Simulation summary

Calculations on the reaction N-Ta(NtBu)(NEt2)2* + NH3 → N-Ta(NtBu)(NH2)(NEt2)* + HNEt2 (co-reactant's ligand exchange; following N-H* + Ta(NtBu)(NEt2)3 → N-Ta(NtBu)(NEt2)2* + HNEt2; the grafted Ta is bonded to one NH of the surface) on β-Si3N4(0001) with 6.0 surface NH2 and 6.0 surface NH species per square nanometre (surface supercell of 1.50 nm²) with HSE06-D3(BJ)//r2SCAN+rVV10 (remark: r2SCAN+rVV10 missed its lab check on barriers) yield an energy barrier measured from the adsorbed state of 1.07 eV, a transition-state energy relative to the separated reactants of 0.55 eV, a reverse barrier from the adsorbed products of 0.36 eV and an overall energy barrier including desorption (largest rise from any state to a later one) of 1.07 eV.
Calculations on the reaction SiMe2(tBu)(NMe2) → C8H20NSi* + H* (by C-H scission, with the H going to the surface's N; SiMe2(tBu)(NMe2) = (tert-butyl)(dimethylamino)dimethylsilane) on bare TiN(100) (1.16 nm² cell) with rev-vdW-DF2//r2SCAN+rVV10 (remark: r2SCAN+rVV10 missed its lab check on barriers) yield a reaction barrier from the adsorbed state of 1.14 eV and a transition-state energy relative to the separated reactants of 0.27 eV.
Calculations on the reaction F* + HfCl4 → Cl* + HfFCl3 on a-SiO2 with 4.1 F/nm² (supercell area of 1.45 nm²) with HSE06-D3(BJ)//r2SCAN+rVV10 (remark: r2SCAN+rVV10 missed its lab check on barriers; an unconfirmed saddle; one patch of a glass that a learned potential made; the slab has a lower form) yield a reaction barrier from the adsorbed state of 1.00 eV and a transition-state energy relative to the separated reactants of 0.25 eV.
With r2SCAN+rVV10, we obtain for the reaction SiHCl3(g) → SiHCl2* + Cl* (dissociative adsorption; SiHCl2 goes to the Ge adatom and Cl to the Ge rest atom) at an adatom and the nearest rest atom (bare Ge and bare Ge) on clean Ge(111)-(2×2) adatom reconstruction (surface supercell of 1.66 nm²) (remark: this method missed its lab check on barriers) an energy barrier measured from the adsorbed state of 1.27 eV, a transition-state energy relative to the separated reactants of 0.81 eV, a reverse barrier of 1.62 eV and an effective energy barrier (largest climb from any state to any later state on the path) of 1.27 eV.
With HSE06-D3(BJ)//r2SCAN+rVV10, we obtain for the reaction H* + H* → H2(g) (recombinative desorption) at the two atoms of one dimer (Si-H and C-H) on otherwise clean Si(001)-(2×1) surface (surface supercell of 2.36 nm²) (remark: r2SCAN+rVV10 missed its lab check on barriers) a ΔE‡ of 2.81 eV and a reverse barrier from the adsorbed products of 0.60 eV.
Calculations on the etch step (*Si)2(*SiH)SiH + HF(g) → (*Si)(*SiH)SiHF + *SiH (HF breaking the Si-Si back bond) on Si(100)-(2×1), with one H on each dimer atom (1.18 nm² cell) with rev-vdW-DF2//r2SCAN+rVV10 (remark: r2SCAN+rVV10 missed its lab check on barriers) yield an energy barrier from the adsorbed state of 1.53 eV, a transition-state energy relative to the separated reactants of 1.34 eV, a reverse barrier of 1.77 eV and an overall activation barrier (maximum energy increase from any state to a subsequent one) of 1.53 eV.
Calculations on the reaction SnCl4 → SnCl3* + Cl* on amorphous Al2O3 film surface with an areal OH density of 7.2/nm² (supercell area of 1.11 nm²) with r2SCAN+rVV10 (remark: this method missed its lab check on barriers; one patch of a glass that a learned potential made; other bonds change too; the slab has a lower form) yield a reaction barrier from the adsorbed state of 0.56 eV and a transition-state energy relative to the separated reactants of -1.04 eV.
Calculations on the ligand transfer F* + AlCl(CH3)2 → CH3* + AlFCl(CH3), which hands CH3 to a top Hf atom (originally bonded to 6 F) on amorphous HfOF2 (a-HfOF2) (cell area 1.39 nm²) with rev-vdW-DF2//r2SCAN+rVV10 (remark: r2SCAN+rVV10 missed its lab check on barriers; a higher saddle may lie on the way; a lower path may exist; one site of one small amorphous model; the barrier may be largely the molecule's release from another site) yield an energy barrier from the adsorbed state of 1.25 eV, a transition-state energy relative to the separated reactants of -0.39 eV, a reverse barrier from the adsorbed products of 1.35 eV and an overall barrier including desorption (largest rise from any state to a later one) of 2.16 eV.
Calculations on the etch step *Cu + *I → CuI(g) (the Cu is an adatom, and takes I from the terrace) on Cu(100) with 1.0 I per nm² on its terrace (1.01 nm² cell) with r2SCAN+rVV10 (remark: not checked against measurements; a higher saddle may lie on the way) yield a kinetic barrier of 0.20 eV, a reverse barrier from the adsorbed products of 0.12 eV and an overall barrier including desorption (largest rise from any state to a later one) of 3.65 eV.
With optB88-vdW//r2SCAN+rVV10, we obtain for the reaction SiMe2(tBu)(NMe2) → SiMe2(tBu)* + NMe2* (with further changes of bonds; SiMe2(tBu)(NMe2) = (tert-butyl)(dimethylamino)dimethylsilane) on amorphous HfO2 film surface with an areal OH density of 6.7/nm² (supercell area of 1.19 nm²) (remark: r2SCAN+rVV10 missed its lab check on barriers; a lower path may exist; one patch of a glass that a learned potential made) a reaction barrier from the adsorbed state of 2.05 eV and a transition-state energy relative to the separated reactants of 0.78 eV.
With r2SCAN+rVV10, we obtain for the reaction SiMe2(nOct)(NMe2) → SiC11H26N* + CH3* (SiMe2(nOct)(NMe2) = (dimethylamino)dimethyl(octyl)silane) on pristine W(110) (supercell area of 1.48 nm²) (remark: this method missed its lab check on barriers; crowded by its periodic images) a reaction barrier from the adsorbed state of 0.59 eV and a transition-state energy relative to the separated reactants of -1.66 eV.
Calculations on the reaction Si2H6(g) → Si2H5* + H* (dissociative adsorption) at two bonded surface atoms (bare Ge and bare Ge) on H-terminated Si(110) except at the reaction site (surface supercell of 1.25 nm²) with RPBE//r2SCAN+rVV10 (remark: r2SCAN+rVV10 missed its lab check on barriers) yield an energy barrier measured from the adsorbed state of 0.71 eV, a transition-state energy relative to the separated reactants of 0.95 eV, a reverse barrier of 1.78 eV and an effective energy barrier (largest climb from any state to any later state on the path) of 0.95 eV.
With r2SCAN on r2SCAN+rVV10 geometries, we obtain for the reaction La-O + H2O → La-OH + H-O of one molecule with one La-O bond in amorphous LaAlO3 (at one 2.5 Å bond picked as typical, with the attacked La bonded to 8 O, and the leaving O to 1 Al and 3 La at angles of 92°, 98° and 104° to the bond) (remark: barely checked against measurements; a learned potential made the glass; other bonds change too; probably about 0.2 eV too low, to judge by coupled cluster on molecules; the search is unsure in glasses with a metal; includes the molecule's move from another atom, where it may react more easily; the attacked bond doesn't fully break; a higher saddle may lie on the way) an E_a (from the molecule's lowest state next to the bond) of 0.93 eV.
Calculations on the reaction N-H* + Ru(EtCp)2 → N-Ru(EtCp)* + EtCpH (Ru(EtCp)2 = bis(ethylcyclopentadienyl)ruthenium) on AlN(0001), with NH2 on three in four of the top Al atoms and NH3 on the rest (1.00 nm² cell) with r2SCAN+rVV10 (remark: this method missed its lab check on barriers; a lower path may exist; crowded by its periodic images; the polar slab has an unscreened field) yield a reaction barrier from the adsorbed state of 3.57 eV.
Calculations on the reaction AsH3(g) → AsH2* + H* (dissociative adsorption) at the two atoms of one dimer (bare Si and bare Si) on clean Si(001)-(2×1) with one Ga atom in the nearest equivalent top-layer site not bonded to the reaction site (surface supercell of 2.36 nm²) with RPBE//r2SCAN+rVV10 (remark: r2SCAN+rVV10 missed its lab check on barriers) yield an energy barrier measured from the adsorbed state of 0.50 eV, a transition-state energy relative to the separated reactants of 0.17 eV and a reverse barrier of 2.06 eV.
Calculations on the reaction Si(nPr)Cl3 → SiC3H7Cl* + Cl* + Cl* (in which further bonds part too; Si(nPr)Cl3 = trichloro(propyl)silane) on pristine Ru(0001) (supercell area of 1.01 nm²) with RPBE//r2SCAN+rVV10 (remark: r2SCAN+rVV10 missed its lab check on barriers) yield a reaction barrier from the adsorbed state of 0.63 eV and a transition-state energy relative to the separated reactants of 1.38 eV.
With rev-vdW-DF2//r2SCAN+rVV10, we obtain for the reaction O-H* + HfCl4 → O-HfCl3* + HCl (first ligand exchange) on hydroxylated MgO(111) bearing 13.1 bridging OH groups per nm² (surface supercell of 0.91 nm²) (remark: r2SCAN+rVV10 missed its lab check on barriers) an energy barrier measured from the adsorbed state of 0.43 eV, a transition-state energy relative to the separated reactants of -1.81 eV and a reverse barrier from the adsorbed products of 0.45 eV.
With rev-vdW-DF2 on r2SCAN+rVV10 geometries, we obtain for the reaction Si-O + HF → Si-F + H-O of one molecule with one Si-O bond in Al2SiO5 in non-crystalline form (at the bond with the lowest TS energy found) (remark: barely checked against measurements; a learned potential made the glass; probably about 0.2 eV too low, to judge by coupled cluster on molecules; the search is unsure in glasses with a metal; the molecule may have easier ways to react; the attacked bond doesn't fully break) an E_a (from the molecule's lowest state next to the bond) of 0.08 eV.
Calculations on the reaction Si(nPr)(OMe)3 → Si(nPr)(OMe)2* + OMe* (Si(nPr)(OMe)3 = trimethoxy(propyl)silane) on clean TiSi2(001) with the C54 structure (supercell area of 1.57 nm²) with RPBE//r2SCAN+rVV10 (remark: r2SCAN+rVV10 missed its lab check on barriers; a lower, reacted state exists; includes a rearrangement of the surface; the slab has a lower form) yield a reaction barrier from the adsorbed state of -0.13 eV.
With rev-vdW-DF2//r2SCAN+rVV10, we obtain for the ligand transfer Cl* + Sn(acac)2 → acac* + SnCl(acac), which hands acac to a top Mg atom (originally bonded to 5 Cl) on MgCl2(10-14) (1.56 nm² cell) (remark: r2SCAN+rVV10 missed its lab check on barriers; a lower path may exist) an energy barrier from the adsorbed state of 0.63 eV, a transition-state energy relative to the separated reactants of -0.95 eV, an E_TS − E_intermediate for the reverse step of 0.28 eV and an overall barrier including desorption (largest rise from any state to a later one) of 0.99 eV.
Calculations on the reaction Ga(CH3)3(g) + H* → Ga(CH3)2* + CH4(g) (exchange with a surface group; the molecule's C atom bonds to the surface group's H atom, and the rest of the molecule stays on the surface) at a surface P atom on H:InP(001)-2×2 (dimers with one H each, 1.39 nm² simulation cell) with ωB97M-V//r2SCAN+rVV10 (remark: not checked against measurements) yield an energy barrier measured from the adsorbed state of 1.27 eV, a transition-state energy relative to the separated reactants of 0.32 eV and a reverse barrier from the adsorbed products of 1.52 eV.
Calculations on the etch step *PtO + *O → PtO2(g) (the Pt is an adatom, and takes O from the terrace) on Pt(111) + 0.9 O nm⁻² (terrace) (cell area 1.07 nm²) with rev-vdW-DF2//r2SCAN+rVV10 (remark: not checked against measurements; its electronic state is in doubt) yield a kinetic barrier of 0.68 eV, a reverse barrier from the adsorbed products of 0.36 eV and an overall barrier including desorption (largest rise from any state to a later one) of 2.37 eV.
With r2SCAN+rVV10, we obtain for the reaction [C6H5N]H* + MoCl5 → [C6H5N]MoCl4* + HCl at a full inhibitor layer of aniline (bound by aniline → C6H6N* + ½ H2; 2.6 per nm²) on pristine Mo(110) (supercell area of 1.54 nm²) (remark: not checked against measurements; the adsorbed precursor is ionized, so this holds only at about one per cell) a reaction barrier from the adsorbed state of 1.76 eV.